First-principles data

Compound, System, Functional, Remark, Thermochemical onset at 0 K [eV]
the gas-phase ion-pair formation e⁻ + SeOF2 → SeF2⁺ + O⁻ + e⁻, -, CCSD(T)//ωB97X-D3(BJ), not checked against measurements, 13.02
gas-phase ion-pair formation e⁻ + CF3CHFCHF2 → CHF2CHF⁻ (as loosely held pieces) + CF3⁺ + e⁻, "parent molecule: 1,1,1,2,3,3-hexafluoropropane", CCSD(T)//ωB97X-D3(BJ), not checked against measurements, 11.20